Simulation summary

r2SCAN predicts that Zr4AlSn in I422, no. 97 has a volume per atom of 22.0 Å3/atom.
vdW-DF-cx predicts that Pt4Pb in I4/m (remark: without LO-TO splitting) has a highest optical phonon frequency at Γ of 149 1/cm.
HSE06+D3 gives nitrogen(IV) oxide in Im-3, no. 204 (at 4 GPa) a lowest zone-centre optic mode frequency (negative when imaginary) of 84.14 1/cm.
r2SCAN predicts that Sr4HfPbO8 in P2/m, no. 10 has a hole effective mass mh* harmonically averaged over directions of 2.443 m0, a Γ-point frequency of the computational cell's topmost phonon branch of 629.9 1/cm and a formation energy referenced to the Pbam phases of Sr2HfO4 and Sr2PbO4 of 5.493 meV per atom.
HSE06 gives MoMn2Al in Fm-3m, no. 225 (remark: doubtful: it includes the strain energy of another functional's geometry) a ΔEf of -0.01 eV atom⁻¹.
PBEsol+D3(BJ) gives hcp argon (at 8 GPa) a lowest zone-centre optic mode frequency (negative when imaginary) of 89.39 1/cm.
PBEsol gives Pb4SnS4Se in R-3m, no. 166 a ΔEf of -0.54 eV atom⁻¹.
HSE06 predicts that strontium hafnium oxide in R-3, no. 148 has a calculated energy gap of 6.23 eV. In the lab, SrHfO3 (cubic perovskite, Pm-3m) shows a band gap of 6.1 eV.
HSE03 predicts that Ba2CuO3 in Immm, no. 71 (+1% uniaxial strain along [001]) has a calculated energy gap of 0.00 eV.
DD-r2SCANH gives AgInCl4 in I-4, no. 82 (at 1.5 GPa) a calculated Eg^dir of 5.364 eV.
r2SCAN+D3(BJ) gives Ti2SSeTe2 in P3m1 (on the lattice of Hf2SSeTe2) an average nearest-neighbour interatomic distance of 2.641 Å and an average distance from the Ti site to its first coordination shell of 2.650 Å.
r2SCAN predicts that stannite copper cobalt tin selenide (remark: doubtful: it includes the strain energy of another functional's geometry) has a ΔEf of -0.33 eV atom⁻¹.